Calculated properties

1. a-SiO₂ functionalized with OH at 4.1 groups/nm², C atom (in a molecule with no bond to the surface; bonded to 2 H and 2 C; C-C 1.52 Å) of intact adsorbed butanal, 0.69 nm⁻² coverage: HSE06 ΔSCF on r2SCAN+rVV10 geometries (remark: its lab check passed, but had no case like this; one small patch, and a learned potential made the glass; the surface is metastable, as it has a lower form; at best metastable, as a reacted form is lower) carbon 1s ionisation energy referred to the adsorbate-free surface's vacuum level after calibration against a single measured line 290.47 eV
2. uncovered (110) face of molybdenum, C atom (in C6H6N; bonded to N and 2 C, and to Mo of the surface) of the adsorbed product of the step aniline → NHPh* + H* (aniline dissociates at a bond to H), 0.89 nm⁻² coverage: PBEsol ΔSCF on r2SCAN+rVV10 geometries (remark: its lab check passed, but had no case like this; the product may have lower forms) C 1s XPS peak position on a Fermi-referenced binding-energy scale calibrated with one measured line 285.32 eV
3. hydroxylated monoclinic HfO2(-111), with 2.3 terminal OH and 2.3 bridging OH per nm², C atom (in C8H20HfN2; bonded to 2 H, N and C; one of 4 alike) of the adsorbed product of the step O-H* + O-Hf(NEt2)3* → (O)2Hf(NEt2)2* + HNEt2 (earlier: Hf(NEt2)4 binds at O-H and loses NEt2 as HNEt2), coverage 0.76 per nm²: PBEsol ΔSCF on r2SCAN+rVV10 geometries (remark: its lab check passed, but had no case like this; the product may have lower forms) carbon 1s ionisation energy referred to the adsorbate-free surface's vacuum level after calibration against a single measured line 290.10 eV
4. bare Si(100) in the p(2×2) buckled-dimer reconstruction, C atom (bonded to H and 2 C, and to Si of the surface; one of 2 alike) of intact adsorbed MgCp2, 0.85 nm⁻² coverage: PBEsol ΔSCF on r2SCAN+rVV10 geometries (remark: its lab check passed, but had no case like this; partly dissociated, with a bond stretched by over 18%) carbon 1s ionisation energy referred to the adsorbate-free surface's vacuum level after calibration against a single measured line 289.89 eV
5. bare cubic TaN(100), distorted, C atom (bonded to 2 C and O, and to Ta of the surface) of intact adsorbed hexafluoroacetylacetone (enol), coverage 0.65 per nm²: r2SCAN ΔSCF on r2SCAN+rVV10 geometries (remark: its lab check passed, but had no case like this; the thin slab distorts; the surface is metastable, as it has a lower form; the slab is probably too thin, so it may be 0.4 eV off) C 1s XPS peak position on a Fermi-referenced binding-energy scale calibrated with one measured line 286.40 eV
6. hydroxylated α-Al₂O₃ (0001) facet with bridge-bonded OH at a surface concentration of 15.3/nm², C atom (in C3H8HfN; bonded to 3 H and N) of the adsorbed product of the step O-H* + (O)2Hf(NEtMe)2* → (O)3Hf(NEtMe)* + HNEtMe (earlier: Hf(NEtMe)4 binds at O-H and loses NEtMe as HNEtMe, then the grafted group loses NEtMe as HNEtMe to another O-H), 0.73 nm⁻² coverage: PBEsol ΔSCF on r2SCAN+rVV10 geometries (remark: its lab check passed, but had no case like this; the product may have lower forms) carbon 1s ionisation energy referred to the adsorbate-free surface's vacuum level after calibration against a single measured line 289.74 eV
7. TiN(111), with a full layer of O in the places of the next N, and H on one O in three, C atom (in C4H12N, which has no bond to the surface; bonded to 2 H and 2 C; one of 2 alike) of reacted BuNH2 (turned into C4H12N (with H from the slab, with no bond to the surface)), coverage 1.08 per nm²: PBEsol ΔSCF on r2SCAN+rVV10 geometries (remark: its lab check passed, but had no case like this; an idealized termination; other products may be lower; the hole is probably overscreened in this small cell; a charge-transfer final state, so the main line may lie higher) C 1s XPS peak position on a Fermi-referenced binding-energy scale calibrated with one measured line 286.51 eV
8. uncovered (111) face of rhodium, C atom (bonded to 3 H and C) of intact adsorbed EtSH, 1.01 nm⁻² coverage: PBEsol ΔSCF on r2SCAN+rVV10 geometries (remark: its lab check passed, but had no case like this; at best metastable, as a reacted form is lower; the hole is probably overscreened in this small cell) C 1s XPS peak position on a Fermi-referenced binding-energy scale calibrated with one measured line 284.97 eV
9. Si₀.₅Ge₀.₅(100)-(2×1):H with one H per dimer atom, C atom (in C3H7O2; bonded to H, 2 O and C) of reacted EtCOOH (turned into C3H7O2 (with H from the slab, on Si)), 0.82 nm⁻² coverage: r2SCAN ΔSCF on r2SCAN+rVV10 geometries (remark: one random arrangement of the alloy; other products may be lower) carbon 1s ionisation energy referred to the adsorbate-free surface's vacuum level after calibration against a single measured line 292.43 eV
10. uncovered (0001) face of ruthenium, C atom (bonded to H, 2 C and Ru; one of 6 alike) of intact adsorbed RuCp2, 0.99 nm⁻² coverage: PBEsol ΔSCF on r2SCAN+rVV10 geometries (remark: its lab check passed, but had no case like this; partly dissociated, with a bond stretched by over 18%; at best metastable, as a reacted form is lower) C 1s XPS peak position on a Fermi-referenced binding-energy scale calibrated with one measured line 284.73 eV
11. uncovered (110) face of tungsten, C atom (bonded to H, 2 C and Ru, and to W of the surface) of intact adsorbed RuCp2, 0.88 nm⁻² coverage: PBEsol ΔSCF on r2SCAN+rVV10 geometries (remark: its lab check passed, but had no case like this; partly dissociated, with a bond stretched by over 18%) C 1s XPS peak position on a Fermi-referenced binding-energy scale calibrated with one measured line 284.74 eV
12. uncovered (111) face of aluminum, C atom (in C5MoO5; bonded to O and Mo; one of 5 alike) of the adsorbed product of the step Mo(CO)6 → Mo(CO)5* + CO*, 0.91 nm⁻² coverage: r2SCAN ΔSCF on r2SCAN+rVV10 geometries (remark: its lab check passed, but had no case like this; the product may have lower forms) C 1s XPS peak position on a Fermi-referenced binding-energy scale calibrated with one measured line 286.26 eV
13. gaseous bis(ethylcyclopentadienyl)magnesium (Mg(EtCp)2), C atom (bonded to 2 H and 2 C; one of 2 alike), isolated molecule: PBEsol ΔSCF on r2SCAN+rVV10 geometries (remark: its lab check passed, but lacked some of these elements) EB(C 1s) (E_vac = 0, calibrated to one experimental line) 290.57 eV, XPS chemical shift of C 1s vs. C bonded to 4 H in CH₄(g) -0.27 eV
14. gaseous bis(trimethylsilyl)tellurium (Te(SiMe3)2), C atom (bonded to 3 H and Si; one of 6 alike), free gas-phase molecule: r2SCAN ΔSCF on r2SCAN+rVV10 geometries (remark: its lab check passed, but lacked some of these elements) EB(C 1s) (E_vac = 0, calibrated to one experimental line) 289.74 eV, XPS chemical shift of C 1s vs. C bonded to 4 H in CH₄(g) -1.10 eV, C 1s initial-state shift vs. C bound to 4 H in CH₄(g) 0.02 eV, final-state component ΔE_final of the C 1s shift from C bonded to 4 H in CH₄ gas -1.12 eV
15. NH₂/NH-terminated β-Si₃N₄(0001) with 6.0 NH₂ nm⁻² and 6.0 NH nm⁻², C atom (in C8H11O2Si; bonded to 3 H and O; one of 2 alike) of the adsorbed product of the step N-H* + SiPh(OMe)3 → N-SiPh(OMe)2* + MeOH, 0.67 nm⁻² coverage: PBEsol ΔSCF on r2SCAN+rVV10 geometries (remark: its lab check passed, but had no case like this; the product may have lower forms) carbon 1s ionisation energy referred to the adsorbate-free surface's vacuum level after calibration against a single measured line 290.59 eV
16. uncovered (0001) face of cobalt, C atom (bonded to 3 H and Si; one of 3 alike) of intact adsorbed SiMe3(NMe2), 1.19 nm⁻² coverage: PBEsol ΔSCF on r2SCAN+rVV10 geometries (remark: its lab check passed, but had no case like this; the hole is probably overscreened in this small cell) C 1s XPS peak position on a Fermi-referenced binding-energy scale calibrated with one measured line 284.03 eV
17. uncovered (111) face of copper, C atom (bonded to 3 H and N) of intact adsorbed MeNH2, 1.14 nm⁻² coverage: r2SCAN ΔSCF on r2SCAN+rVV10 geometries (remark: its lab check passed, but had no case like this) C 1s XPS peak position on a Fermi-referenced binding-energy scale calibrated with one measured line 286.00 eV
18. (111) surface of iridium with 25% of its fcc hollows occupied by oxygen in a 2×2 superstructure, C atom (in C2H5; bonded to 3 H and C) of reacted ZnEt2 (split into C2H5Zn (on Ir) and C2H5 (on Ir)), 0.98 nm⁻² coverage: RPBE ΔSCF on r2SCAN+rVV10 geometries (remark: its lab check passed, but had no case like this; other products may be lower) C 1s XPS peak position on a Fermi-referenced binding-energy scale calibrated with one measured line 283.43 eV
19. bare (10-10) face of AlN, C atom (bonded to 3 H and C; one of 2 alike) of intact adsorbed acetylacetone (enol), 1.08 nm⁻² coverage: r2SCAN ΔSCF on r2SCAN+rVV10 geometries (remark: its lab check passed, but had no case like this; at best metastable, as a reacted form is lower) carbon 1s ionisation energy referred to the adsorbate-free surface's vacuum level after calibration against a single measured line 290.08 eV
20. bare CoSi2(111), ending in a Si-Co-Si trilayer, C atom (bonded to 3 H and O) of intact adsorbed MeOH, coverage 0.91 per nm²: RPBE ΔSCF on r2SCAN+rVV10 geometries (remark: its lab check passed, but had no case like this) C 1s XPS peak position on a Fermi-referenced binding-energy scale calibrated with one measured line 286.67 eV
21. gaseous N,N'-diisopropylacetamidine (HiPr-amd), C atom (bonded to 3 H and C; C-C 1.51 Å), isolated molecule: PBEsol ΔSCF on r2SCAN+rVV10 geometries EB(C 1s) (E_vac = 0, calibrated to one experimental line) 290.75 eV, XPS chemical shift of C 1s vs. C bonded to 4 H in CH₄(g) -0.09 eV
22. bare a-InGaZnO₄, C atom (in C2H5S; bonded to 3 H and C) of reacted EtSH (split into C2H5S (on Zn) and H (on O)), 0.86 nm⁻² coverage: r2SCAN ΔSCF on r2SCAN+rVV10 geometries (remark: its lab check passed, but had no case like this; one small patch, and a learned potential made the glass; other products may be lower) carbon 1s ionisation energy referred to the adsorbate-free surface's vacuum level after calibration against a single measured line 290.75 eV
23. gaseous hexafluoroacetylacetone (enol) (Hhfac), C atom (bonded to H and 2 C), isolated molecule: RPBE ΔSCF on r2SCAN+rVV10 geometries EB(C 1s) (E_vac = 0, calibrated to one experimental line) 291.58 eV, XPS chemical shift of C 1s vs. C bonded to 4 H in CH₄(g) 0.74 eV